First-principles data

Q: What does r2SCAN+rVV10 give for the ligand transfer F* + AlH(CH3)2 → H* + AlF(CH3)2, which hands H to a top Zr atom (originally bonded to 6 F) on (100) surface of β-ZrF4 (1.54 nm² surface cell)?
A: The H-Zr separation at the saddle point (bond formed in the reaction) is 1.89 Å, the Al-F separation at the saddle point (bond formed in the reaction) is 1.77 Å, the Al-H separation at the saddle point (bond broken in the reaction) is 2.46 Å, the F-Zr separation at the saddle point (bond broken in the reaction) is 2.15 Å and the minimum possible magnitude of the TS imaginary frequency is 149 1/cm.